[r2SCAN meta-GGA] MgSnCoF₆ (P312, #149), (112̄0) slab, 10.6 Å thick film: electron affinity = 3.75 eV
[r2SCAN meta-GGA] La438 (I4/mmm, #139), O-site C (site 1 of 3), 1/16 substitution: density of states within about 0.4 eV of the Fermi level = 0.113 states/eV per atom, spin polarisation near the Fermi level = -5.74 %, net spin moment of the cell = 5.974 μB, largest spin moment on one atom = 0.917 μB
[GGA-PBEsol] BaMg₂Ga₆ (Immm, #71): density of states within about 0.4 eV of the Fermi level = 0.334 states/eV per atom
[HSE06 hybrid DFT] Nb5SiAs2 (I4/mcm), (101) surface, 11.4 Å film: theoretical band gap = 0.00 eV
[HSE06 hybrid DFT] high-temperature barium metasilicate: theoretical widest gap near the Fermi level = 6.347 eV, theoretical gap between filled and empty levels = 6.347 eV
[HSE06 hybrid DFT] TmNi₄In (F4̄3m, #216), neutral Tm vacancy, 24 atoms per supercell: spin polarisation near the Fermi level = -58.67 %, largest spin moment on one atom = 1.353 μB
[r2SCAN meta-GGA] Y₂Pd₃ZnSi₄ (P4̄m2, #115): density of states within about 0.4 eV of the Fermi level = 0.311 states/eV per atom
[HSE06 hybrid DFT] Ca₂ZnO₃ (Immm, #71): lattice constant a = 3.253 Å, lattice constant b = 4.704 Å, lattice constant c = 9.722 Å, density = 4.321 g/cm³, mean distance to the nearest neighbour = 2.243 Å, shortest distance between two atoms = 2.205 Å